When orthorhombic TiSi (Cmmm, #65) is calculated with GGA-PBE, the longest Ti bond length in the first coordination shell is 2.832 Å.

When hexagonal ZrN (P6$_3$/mmc, #194) (-1.5% biaxial strain in the (0001) plane, other dimensions held) is calculated with WC (remark: doubtful), the avg. Fermi velocity v$_F$ is 4.748 10⁵ m/s.

When TiWO5 (Amm2) is calculated with r2SCAN+rVV10 (remark: doubtful: it includes the strain energy of another functional's geometry), the enthalpy of formation is -2.63 eV per atom.

We ran PBE+U on orthorhombic CsK$_2$CrO$_3$ (Cmcm, #63) and found that its maximum local spin moment is 2.820 Bohr magnetons.

When rhombohedral Ba$_3$PdMnO$_6$ (R$\bar{3}$c, #167) is calculated with PBE+U, the atomic volume is 15.9 Å^3/atom.

We ran MACE-MPA-0 (machine-learned potential) on trigonal AlB$_2$As$_2$P (P3m1, #156) and found that its bulk modulus is 95 GPa.

When orthorhombic Na$_2$FeO$_3$ (Cmc2$_1$, #36) (-0.5% biaxial strain in the (001) plane) is calculated with LDA+U (remark: doubtful), the m$_h$* (harmonic average over directions) is 2.484 m_0.

When Co3Pd (C2/m) (on the lattice of Co3Cu) is calculated with GGA-PBE, the density of states within about 0.2 eV of the Fermi energy is 0.986 states/eV per atom, the avg. Fermi velocity v$_F$ is 3.101 10⁵ m/s, the DOS spin polarization near E$_F$ is -72.19 % and the maximum local spin moment is 1.765 Bohr magnetons.